At the PBE+D3(BJ) level, Ag1 Cs2 I6 Sb1 (#123) (at 2 GPa) shows a volume of 40 Å³ per atom. At the DFT (PBE) level, Nb2 W3 (#139) (on the lattice of W3Mo2) shows a density of states within about 0.2 eV of the Fermi level of 0.502 states/eV per atom. At the DFT (PBEsol) level, Li2ZrWO6 (R3) (remark: doubtful) shows an electron effective mass of 1.18 electron masses. According to r2SCAN meta-GGA, As1 Nb1 P1 Ta1 (#44) (+1.6% uniaxial strain along [010]) has a volume of 17 Å³ per atom. At the DFT (PBEsol) level, Co1 Mg1 O2 (#31) (+2% biaxial strain in the (010) plane) (remark: doubtful) shows a calculated band gap of 0.0 eV. According to DFT (PBE), CrS2 (P-3m1) has a density of states within about 0.2 eV of the Fermi level of 0.626 states/eV per atom, a mean Fermi velocity of 3.054 10⁵ m/s, a spin polarisation near the Fermi level of 76.08 % and a largest spin moment on one atom of 2.772 μB. At the r2SCAN meta-GGA level, Cd3SeTe2 (C2/m) shows a formation energy of -0.5 eV per atom. At the DFT (PBE) level, Al5 As1 Sb4 (#82) shows a formation energy of -0.2 eV per atom.